{"compound": "intermetallic MnFePd6", "space_group": "#225", "system": "(001) biaxial strain, ε∥ = +3%, ε⊥ = 0", "method": "CHGNet 0.3.0 (machine-learned potential)", "ΔE vs. the undeformed cell [meV per atom]": 24.75, "half-trace of the in-plane stress tensor (compression negative) [GPa]": 8.118}
{"compound": "α-AlF3", "space_group": "#167", "system": "strained +1.5% in shear between [1-100] and [11-20]", "method": "GGA-PBEsol", "ΔE vs. the undeformed cell [meV per atom]": 0.585, "shear stress σs [GPa]": 1.136}